First-principles data

[DD-r2SCAN] hafnon (HfSiO4), (Si_Hf + La_Hf) complex, most favourable atomic arrangement for each defect charge (remark: not checked against measurements): relaxation volume (charge -1, Fermi level at the valence band top) = 8.5 Å³, relaxation volume (charge -1, Fermi level at the conduction band bottom) = 4.6 Å³, slope of the formation energy with tensile biaxial strain in the (001) plane (charge -1, Fermi level at the valence band top) = -184 meV/%, slope of the formation energy with tensile strain under uniaxial stress along [100] (charge -1, Fermi level at the valence band top, minimum over orientations) = -210 meV/%, slope of the formation energy with tensile strain under uniaxial stress along [100] (charge -1, Fermi level at the valence band top, maximum over orientations) = 35 meV/%
[HSE06] corundum (Al2O3), (Zr_Al + Y_Al) complex, most favourable atomic arrangement for each defect charge (remark: not checked against measurements): relaxation volume (charge +1, Fermi level at the valence band top) = 23.4 Å³, relaxation volume (charge +1, Fermi level at the conduction band bottom) = 31.6 Å³, slope of the formation energy with tensile biaxial strain in the (001) plane (charge +1, Fermi level at the valence band top) = -653 meV/%, slope of the formation energy with tensile strain under uniaxial stress along [100] (charge +1, Fermi level at the valence band top) = -229 meV/%
[r2SCAN] InP, Nb_In, most favourable atomic arrangement for each defect charge: relaxation volume (charge +1, Fermi level at the valence band top) = -2.4 Å³, relaxation volume (charge +1, Fermi level at the conduction band bottom) = 11.3 Å³, slope of the formation energy with tensile biaxial strain in the (001) plane (charge +1, Fermi level at the valence band top, minimum over orientations) = 4 meV/%, slope of the formation energy with tensile biaxial strain in the (001) plane (charge +1, Fermi level at the valence band top, maximum over orientations) = 21 meV/%, slope of the formation energy with tensile strain under uniaxial stress along [110] (charge +1, Fermi level at the valence band top, minimum over orientations) = 2 meV/%, slope of the formation energy with tensile strain under uniaxial stress along [110] (charge +1, Fermi level at the valence band top, maximum over orientations) = 11 meV/%
[r2SCAN] CuAl (space group C2/m), interstitial N next to a vacancy of Cu, vacancy on the 2a Cu site, cell with β = 125°: relaxation volume (240-site supercell) = 0.2 Å³, distance from the defect atom to the nearest Al atom = 1.88 Å, distance from the N defect atom to the center of the vacant site = 1.85 Å, Bader charge of the N defect atom = -2.45 e
[PBEsol] rock-salt TaC (space group Fm-3m), Ni on Ta's site next to a vacancy of Ta, in the lowest form on its migration path (remark: a rival form or path lies close; not checked against measurements): relaxation volume = -3.8 Å³
[r2SCAN] 4H-SiC (space group P63mc), Si on C's site next to interstitial F, in its lowest form at each charge (remark: not checked against measurements): relaxation volume (charge -1, Fermi level at the valence band top) = 24.2 Å³, relaxation volume (charge -1, Fermi level at the conduction band bottom) = 23.8 Å³, slope of the formation energy with tensile biaxial strain in the (001) plane (charge -1, Fermi level at the valence band top) = -570 meV/%, slope of the formation energy with tensile strain under uniaxial stress along [100] (charge -1, Fermi level at the valence band top, minimum over orientations) = -235 meV/%, slope of the formation energy with tensile strain under uniaxial stress along [100] (charge -1, Fermi level at the valence band top, maximum over orientations) = -214 meV/%
[HSE06] diamond cubic Si (space group Fd-3m), S on Si's site next to interstitial Cl, in its lowest form at each charge: relaxation volume (charge 0) = 20.4 Å³, slope of the formation energy with tensile biaxial strain in the (001) plane (charge 0, minimum over orientations) = -211 meV/%, slope of the formation energy with tensile biaxial strain in the (001) plane (charge 0, maximum over orientations) = -50 meV/%, slope of the formation energy with tensile strain under uniaxial stress along [110] (charge 0, minimum over orientations) = -158 meV/%, slope of the formation energy with tensile strain under uniaxial stress along [110] (charge 0, maximum over orientations) = 31 meV/%
[r2SCAN] CdTe, Sn_Cd, most favourable atomic arrangement for each defect charge (remark: not checked against measurements): relaxation volume (charge +1, Fermi level at the valence band top) = 16.9 Å³, relaxation volume (charge +1, Fermi level at the conduction band bottom) = 29.7 Å³, slope of the formation energy with tensile biaxial strain in the (001) plane (charge +1, Fermi level at the valence band top) = -28 meV/%, slope of the formation energy with tensile strain under uniaxial stress along [110] (charge +1, Fermi level at the valence band top) = -14 meV/%
[HSE06] Cu2O (space group Pn-3m), Cl on O's site next to a vacancy of Cu, in its lowest form at each charge (remark: not checked against measurements): relaxation volume (charge 0) = 4.5 Å³, slope of the formation energy with tensile biaxial strain in the (001) plane (charge 0) = -10 meV/%, slope of the formation energy with tensile strain under uniaxial stress along [110] (charge 0, minimum over orientations) = -7 meV/%, slope of the formation energy with tensile strain under uniaxial stress along [110] (charge 0, maximum over orientations) = 0 meV/%
[r2SCAN] beta-Si3N4 (space group P63/m), C on Si's site next to Ge on Si's site, in its lowest form at each charge (remark: not checked against measurements): relaxation volume (charge 0) = -6.9 Å³, slope of the formation energy with tensile biaxial strain in the (001) plane (charge 0) = 168 meV/%, slope of the formation energy with tensile strain under uniaxial stress along [100] (charge 0, minimum over orientations) = 34 meV/%, slope of the formation energy with tensile strain under uniaxial stress along [100] (charge 0, maximum over orientations) = 61 meV/%
[DD-r2SCAN] monoclinic HfO2 (space group P21/c, No. 14), (F_i + Ba_Hf) complex, most favourable atomic arrangement for each defect charge (remark: not checked against measurements): relaxation volume (charge -1, Fermi level at the valence band top) = 18.6 Å³, relaxation volume (charge -1, Fermi level at the conduction band bottom) = 17.3 Å³, slope of the formation energy with tensile biaxial strain in the (001) plane (charge -1, Fermi level at the valence band top) = -476 meV/%, slope of the formation energy with tensile strain under uniaxial stress along [100] (charge -1, Fermi level at the valence band top) = -127 meV/%
[PBEsol] rutile SnO2 (space group P42/mnm), interstitial Au, in the lowest form on its migration path (remark: not checked against measurements): relaxation volume (charge +1, Fermi level at the valence band top) = 17.4 Å³, relaxation volume (charge +1, Fermi level at the conduction band bottom) = 26.0 Å³